A (110)-oriented surface of tetragonal intermetallic ScAg4 (space group I4/m, No. 87) (13.8-Å-thick slab) was studied in AM05, where its density of states within about 0.2 eV of the Fermi energy equals 0.555 states/eV per atom.
A sheet of Ta2W2O11 (space group R-3m) (2 layers) was studied in rVV10, where its IP equals 9.0 eV.
Rb3LiAg2Bi2 (space group Pm) was studied in r²SCAN, where its average volume per atom equals 37 Å^3/atom.
A neutral Sn vacancy (site 1 of 4) in Sn4GeSi9 (space group Cm) (42-atom cell, from the pure elements) was studied in MACE-MPA-0 (machine-learned potential), where its formation energy equals -0.4 eV.
Within RS-DDH, a Sn atom occupying a Ta lattice site (Sn_Ta) in tetragonal nickel tantalate (space group P4_2/mnm, No. 136) (1/8 substitution) (remark: doubtful) is found to have a calculated maximum gap around the Fermi energy of 1.467 eV.
Within GGA-PBEsol, an Al atom occupying a Si lattice site (Al_Si) in tetragonal yttrium silicide (Y3Si2) (space group P4/mbm, No. 127) (25% Al doping) is found to have a density of states within about 0.4 eV of the Fermi energy of 0.878 states/eV per atom.
La4RuAu (space group C2/c) was studied in GGA-PBEsol, where its bulk modulus K equals 41 GPa.
A (110)-oriented surface of cubic intermetallic MgScIrNi (space group F-43m, No. 216) (6.6-Å-thick slab) was studied in r²SCAN, where its density of states within about 0.2 eV of the Fermi energy equals 0.490 states/eV per atom.
Within r²SCAN-L, S substituting for P in Y2Pd6P3 (space group P31m) (1 in 9) is found to have a substitution energy of 0.4 eV.
A (110)-oriented surface of tetragonal intermetallic Co2Pt (space group I4/mmm, No. 139) (3.7-Å-thick slab) was studied in MACE-MPA-0 (machine-learned potential), where its surface formation energy equals 2.2 J/m^2.
Zn2SnSe2S2 (space group P2) was studied in HSEsol (remark: doubtful: it includes the strain energy of another functional's geometry), where its enthalpy of mixing ΔH_mix from the P-42m end members Zn2SnSe4 and Zn2SnS4 equals 5.503 meV/atom.
Within optPBE-vdW, hexagonal ordered W0.75Mo0.25C (space group P-6m2, No. 187) is found to have a density of states within about 0.4 eV of the Fermi energy of 0.184 states/eV per atom.
Zn4Si4Bi6SbP (space group P1) was studied in GGA-PBEsol, where its enthalpy of mixing ΔH_mix from the C2 end members Zn2Si2Bi3Sb and Zn2Si2Bi3P equals 7.225 meV/atom.
As substituting for P (5-fold site) in MoP2 (space group Cmc21) (4.17% As) was studied in r²SCAN, where its density of states within about 0.4 eV of the Fermi energy equals 0.163 states/eV per atom.
Within HSE, tetragonal intermetallic YCrPt6 (space group P4/mmm, No. 123) (remark: doubtful: the run may have ended in a false, metastable or unconverged electronic or spin state) is found to have a density of states within about 0.4 eV of the Fermi energy of 0.618 states/eV per atom, a spin polarization near E_F of 39.10 % and a maximum site-projected spin moment of 3.443 μB.
A (110)-oriented surface of tetragonal intermetallic Hf2PdAu3 (space group P4mm, No. 99) (4.9-Å-thick slab) was studied in HISS, where its WF equals 4.6 eV.
Within rVV10, a sheet of BiTeSe4 (space group P2/m) (1 layer) is found to have a calculated band-gap energy of 0.0 eV.
Within r²SCAN, a neutral Ni-site vacancy (V_Ni) in orthorhombic intermetallic RhCo5Ni2 (space group Pmmn, No. 59) (32 atoms/cell) is found to have a density of states within about 0.4 eV of the Fermi energy of 0.734 states/eV per atom, a spin polarization near E_F of -64.93 %, a total spin magnetic moment of the cell of 46.12 μB and a maximum site-projected spin moment of 2.062 μB.
Within vdW-DF2, monoclinic ordered PtSSe0.75Te0.25 (space group Pm, No. 6) is found to have a density of states within about 0.4 eV of the Fermi energy of 0.198 states/eV per atom.
trigonal lanthanum cobalt telluride (La6CoTe2) (space group P31m, No. 157) was studied in HSE, where its density of states within about 0.4 eV of the Fermi energy equals 0.818 states/eV per atom.
cubic tantalum manganese silicide (TaMn2Si) (space group Fm-3m, No. 225) was studied in OFR2, where its density of states within about 0.2 eV of the Fermi energy equals 0.724 states/eV per atom, its Fermi-surface average of v_F equals 2.420 10⁵ m/s, its spin polarization near E_F equals -84.74 % and its maximum site-projected spin moment equals 0.595 μB.
Within r²SCAN, neutral interstitial Te (Te_i) in tetragonal ordered Cd0.2Zn0.8Te (space group I-4, No. 82) (30 atoms/cell) is found to have a maximum host-atom displacement Δr_max of 1.297 Å.
Within r²SCAN, a neutral F-site vacancy (V_F) (next to 2 Y) in orthorhombic ordered Na0.5Li0.5YF4 (space group Cmcm, No. 63) (24 atoms/cell) is found to have a total spin magnetic moment of the cell of 1 μB and a maximum site-projected spin moment of 0.074 μB.
Within HSE, a Cd atom occupying an Al lattice site (Cd_Al) in purple plague (gold dialuminide) (1/16 substitution) (remark: doubtful: it includes the strain energy of another functional's geometry) is found to have a substitution energy of 0.9 eV.